HfZr₂TiN₂ (No. 38)
functional: DFT (PBE)
lattice constant a: 3.229 Å
lattice constant b: 7.690 Å
lattice constant c: 7.292 Å